Formula; Symmetry; Method; Rms displacement at 298 K (Ag, c) [Å]; Rms displacement at 298 K (Ag, perpendicular to c) [Å]; Rms displacement at 298 K (Ga, c) [Å]; Rms displacement at 298 K (Ga, perpendicular to c) [Å]; Rms displacement at 298 K (Al, c) [Å]; Rms displacement at 298 K (Al, perpendicular to c) [Å]
Ag₃Ga₂AlSe₆; I-4; DFT-r2SCAN; 0.187; 0.178; 0.115; 0.114; 0.113; 0.112